- the gas-phase dissociative electron attachment e⁻ + Mo(MeCp)2 → Mo(MeCp)⁻ + MeCp: ωB97M-V//ωB97X-D3(BJ) (remark: not checked against measurements) Eth (thermochemical, 0 K) 4.56 eV
- electron-induced dipolar dissociation of gaseous Os(OH)4 into Os(OH)3⁺ and OH⁻: CCSD(T)//ωB97X-D3(BJ) (remark: not checked against measurements; a ground state's spin is unsure) Eth (thermochemical, 0 K) 9.33 eV
- gas-phase DEA channel SiF3(NCO) + e⁻ → SiF3 + NCO⁻: PBE0-D3(BJ)//ωB97X-D3(BJ) (remark: not checked against measurements) Eth (thermochemical, 0 K) 1.94 eV
- gas-phase dissociative ionization e⁻ + InCl3(NCMe) → InCl3 + MeCN⁺ + 2 e⁻, NCMe: acetonitrile: ωB97M-V//ωB97X-D3(BJ) (remark: not checked against measurements) Eth (thermochemical, 0 K) 12.80 eV